* α-TeO₂ [P4₁2₁2, no. 92], substitutional scandium impurity at the tellurium site: r2SCAN (remark: this charge state isn't settled) nearest-neighbor Sc-O distance (charge state +2) 2.08 Å, Sc off-site displacement, q = +2 0.74 Å, nearest-neighbor Sc-O distance (charge state -1) 1.94 Å, Sc off-site displacement, q = -1 0.10 Å
* GaInZnO₄ [R3m, no. 160], substitutional scandium impurity at the indium site: r2SCAN (remark: this charge state isn't settled) nearest-neighbor Sc-O distance (charge state +1) 2.12 Å, Sc off-site displacement, q = +1 0.03 Å
* rutile TiO₂ [P4₂/mnm, no. 136], substitutional scandium impurity at the titanium site: DD-RSH-CAM nearest-neighbor Sc-O distance (charge state +1) 1.97 Å, Sc off-site displacement, q = +1 0.29 Å, nearest-neighbor Sc-O distance (charge state -1) 2.07 Å, Sc off-site displacement, q = -1 0.00 Å
* cubic Y2O3 [Ia-3], Sc on Y's site, on the 8a site with 6 O neighbours at a mean 2.28 Å: r2SCAN (remark: this charge state isn't settled) nearest-neighbor Sc-O distance (charge state +1) 2.07 Å, Sc off-site displacement, q = +1 0.13 Å